Within HSE12, PtSrZn (space group P6_3/mmc) (keeping the BaPtZn lattice) is found to have a calculated band gap of 0.0 eV. Within DFT (r2SCAN), AgCdCuGeSe4 (space group I-4) is found to have a lattice constant a of 5.888 Å, a lattice constant c of 11.39 Å, a density of 5.655 g/cm³ and a mean distance to the nearest neighbour of 2.465 Å. CuLiSc2Se4 (space group I-42m) (sheared by +5.4% between the [100] and [001] axes) was studied in DFT (PBEsol) (remark: without LO-TO splitting), where its top optical phonon equals 324 cm-1. ordered Ba2.5Ca0.5SiO (space group Imm2) was studied in DFT (r2SCAN), where its energy of formation equals -1.4 eV/atom. CaN2Sn (space group I-42d) was studied in PET-OMAD-S (machine-learned potential), where its volume equals 15 Å³/atom. Within DFT (r2SCAN), Ag10AuPt (space group Fmmm) ((100) biaxial strain, ε = -1.5%) is found to have a density of states within about 0.4 eV of the Fermi level of 0.256 states/eV per atom, an energy relative to the unstrained cell of 3.655 meV/atom and a mean in-plane stress, positive in tension of -2.390 GPa. AlBCr2 (space group P6_3/mmc) was studied in mBEEF, where its volume equals 11 Å³/atom. Cd2S3Zn (space group Imm2) was studied in DFT (PBEsol), where its volume equals 23 Å³/atom.